Computed values

Al on Ga's site with added H near the interface of amorphous HfO2 on amorphous InGa3Zn2O8, 1.1 Å into the amorphous InGa3Zn2O8 from interface 1
functional: r²SCAN
remark: one site in one model; not checked against measurements
H dissociation energy to interstitial H 4.9 Å into a-InGa<sub>3</sub>Zn<sub>2</sub>O<sub>8</sub>, E<sub>F</sub> at the VBM of a-InGa<sub>3</sub>Zn<sub>2</sub>O<sub>8</sub>: 0.06 eV
binding energy (positive if bound) relative to interstitial H 4.9 Å into the amorphous InGa<sub>3</sub>Zn<sub>2</sub>O<sub>8</sub>, Fermi level at mid-gap of amorphous InGa<sub>3</sub>Zn<sub>2</sub>O<sub>8</sub>: 0.06 eV
H binding energy relative to interstitial H 4.9 Å into a-InGa<sub>3</sub>Zn<sub>2</sub>O<sub>8</sub>, positive if bound, E<sub>F</sub> at the CBM of a-InGa<sub>3</sub>Zn<sub>2</sub>O<sub>8</sub>: 0.06 eV